DFT results

Compound	Symmetry	Case	Method	Remark	Result	lab value
BaAl2ZrO6	I-42m	-	GGA-PBEsol	-	mean atomic volume 11 Å3/atom	-
half-Heusler ScPtSb	F-43m	-	PET-OMat-S (machine-learned potential)	-	formation enthalpy -1.1 eV/atom	-
monoclinic Cu1 In1 Sn1	Cm	-	GGA-PBEsol	-	N(E) within ~0.2 eV of E_F 0.341 states/eV per atom; Fermi velocity averaged over the Fermi surface 10.99 10⁵ m/s	-
orthorhombic Co7 Cu1	Cmm2	-	EAM (force field)	-	lowest ω_opt(Γ) (< 0 if imaginary) 128.2 cm-1	-
In4NPSb2	R3m	-	optB88-vdW	-	calculated VBM–CBM gap 0.0 eV	-
hexagonal Ge1 Ti1 W1	P6̄2m	-	GGA-PBE	doubtful: it includes the strain energy of another functional's geometry	formation enthalpy -0.2 eV/atom	-
trigonal F1 In2	P3̄m1	-	WC	-	calculated VBM–CBM gap 0.0 eV	-
B1 AlN	-	-4.5% isotropic strain within the (110) plane	GW (G₀W₀@PBE)	-	calculated VBM–CBM gap 5.1 eV	unstrained AlN (P63mc): band gap = 6.02 eV (298 K, direct)
cubic Ir2 Ti1 Zn1	Fm3̄m	-0.8% isotropic strain within the (111) plane	GGA-PBE	without LO-TO splitting	highest optical phonon frequency at Γ 246 cm-1	-
rhombohedral K4 P2 Zn1	R3̄m	under biaxial strain of +1% in the (0001) plane, other dimensions fixed	GGA-PBE	-	calculated minimum direct band gap 1.044 eV	-
monoclinic Al6 Se7	P2₁/m	-	PET-OMAD-S (machine-learned potential)	-	Hill shear modulus 29.93 GPa; aggregate Young's modulus Y (VRH) 74.30 GPa; Poisson's ratio (Voigt–Reuss–Hill average) 0.241; aggregate compressional wave velocity V_P 4.442 km s⁻¹; isotropic aggregate V_S 2.594 km s⁻¹; elastic-constant Debye temperature T_D 312.8 K	-
rhombohedral Cu5 Pt1	R3̄m	-	MACE-MPA-0 (machine-learned potential)	-	lowest ω_opt(Γ) (< 0 if imaginary) -29.10 cm-1	-
cubic B1 K1 O2	Fd3̄m	-	GGA-PBEsol	-	crystallographic density D_x 3.371 g/cc; ⟨d_NN⟩ 1.825 Å; lattice parameter a 6.860 Å; avg. NN distance at the B site (4 neighbors) 1.485 Å	B1 K1 O2 (R-3c): density = 2.3 g/cm³ (298 K)
trigonal Ir1 Ru1	P3̄m1	-	GGA-PBEsol	-	N(E) within ~0.2 eV of E_F 0.859 states/eV per atom; Fermi velocity averaged over the Fermi surface 5.318 10⁵ m/s; ħω_p (directional average) 7.962 eV; ħω_p,ab 8.392 eV; unscreened plasma frequency along c 7.024 eV; orientation-averaged ρλ product 5.170 10⁻¹⁶ Ω m²	-
rhombohedral Al2 Ga1 In1 S6	R3	at a pressure of 6 GPa	PET-OMAD-S (machine-learned potential)	-	mean atomic volume 17 Å3/atom	-
ZrHf2N4	Pm	-	r2SCAN+D3(BJ)-ATM	doubtful	m_h* (harmonic average over directions) 2.720 m_0	-